Computed values

When Co2FeSb in Fm-3m is calculated with DFT-r2SCAN, the volume is 13.4 Å³ per atom.
We ran DFT-r2SCAN on LiPt2Cu in Cmmm and found that its volume is 13.3 Å³ per atom.
We ran DFT-r2SCAN on LiSrVO4 in C2/m and found that its volume is 12.9 Å³ per atom.
We ran r2SCAN+rVV10 on Eu2IBrF2 in Pmma and found that its volume is 23.7 Å³ per atom.
We ran r2SCAN+U on FeRe3O12 in I4132 and found that its volume is 33.0 Å³ per atom.
When P-Cu2WS4 is calculated with r2SCAN+rVV10, the volume is 21.5 Å³ per atom.
We ran DFT-r2SCAN on Ba2LuPaO6 in Fm-3m and found that its volume is 16.6 Å³ per atom.
We ran DFT-PBE on TmLuPdPt in F-43m and found that its volume is 20.4 Å³ per atom.